First-principles data

HfZrS<sub>2</sub>Se<sub>2</sub> [P2/m], point defect Hf<sub>i</sub><sup>0</sup>, relative to the pure elements, supercell of 24 atoms
functional: HSE06+D3(BJ)
remark: doubtful: it includes the strain energy of another functional's geometry
formation enthalpy: -1.43 eV

Y<sub>2</sub>ZrZn<sub>3</sub> [P-3m1], (10-10)-oriented surface, thickness t = 8.4 Å
functional: AM05
DOS within ~0.2 eV of E<sub>F</sub>: 1.091 states/eV per atom

Sn<sub>3</sub>GeS<sub>4</sub>Se<sub>4</sub> [Pm], atomically thin sheet, 2-layer stack
functional: HSE06+D3
electron affinity: 5.19 eV

InCrS<sub>3</sub>, point defect Cl<sub>S</sub> (next to 1 Cr and 2 In) in a sheet, 1 out of 12
functional: r²SCAN
remark: doubtful
E<sub>vac</sub> − E<sub>VBM</sub>: 5.46 eV

Mg<sub>3</sub>Zn<sub>8</sub>Sn [P3m1], point defect Vac<sub>Zn</sub><sup>0</sup> (site 2 of 4), calculated in a cell of 36 atoms
functional: r²SCAN
average displacement of first-nearest-neighbor atoms away from the defect site: -0.031 Å
maximum host-atom displacement Δr<sub>max</sub>: 0.109 Å

Ta<sub>7</sub>Ni<sub>6</sub> [R-3m]
functional: MACE-MPA-0 (machine-learned potential)
Hill-averaged shear modulus G<sub>H</sub>: 80.42 GPa
polycrystalline Young's modulus (Hill): 214.6 GPa
C11: 335.2 GPa
C12: 161.3 GPa
C13: 151.8 GPa
C33: 345.8 GPa

CsK<sub>2</sub>OCl [P4/mbm]
functional: HSE06
compression modulus: 20 GPa

MgRh<sub>2</sub>Si [Cmcm], (001)-oriented surface, thickness t = 7.0 Å
functional: r²SCAN
work function Φ: 3.90 eV

AgAuCl<sub>4</sub>, point defect Hg<sub>Ag</sub> in a sheet, 1 out of 6
functional: PBEsol
work function Φ: 5.75 eV

FeIr4ZnGa2 [P4/mmm], Sn substituting for Ga (site 1 of 2), 1 in 8
functional: SevenNet-l3i5 (machine-learned potential)
remark: doubtful: it relaxed to a cell whose proportions differ from the given one's by over 8%
ΔE<sub>sub</sub>: 0.87 eV

MgPd2In [P4/mmm]
functional: PBEsol
V/N: 16.4 A^3/atom

Zr<sub>6</sub>NO [P-31c], point defect B<sub>O</sub>, 1 out of 4
functional: SevenNet-0 (machine-learned potential)
ΔE<sub>sub</sub>: 4.47 eV